First-principles data

Mo [#229], free-standing (100) slab, 0.63 nm thick,, 4 monolayers; RPBE on rescaled r²SCAN geometries (remark: functionals differ widely on its moments); density of states at the Fermi level: 1.50 states/(eV atom)
RuAl [#221], random distribution of interstitial carbon, concentration of 2.8 per 100 host sites; PBEsol; density of states at the Fermi level: 0.71 states/(eV atom)
Co [P63/mmc], randomly placed P atoms on Co sites, 6.2 per 100 lattice sites, begun with parallel moments; r²SCAN on PBEsol geometries (remark: this functional tends to overestimate metals' moments); density of states at the Fermi level: 0.74 states/(eV atom)
Os [#194], isolated [10-10] wire in vacuum, 0.95 nm in diameter,, periodic cell containing 24 atoms; r²SCAN (remark: magnetic here, unlike the bulk, perhaps spuriously; functionals differ widely on its moments); density of states at the Fermi level: 0.707 states/(eV atom)